monoclinic SnIr3Te5 in P2/m by DFT (r2SCAN) → atomic volume 23.8 A^3/atom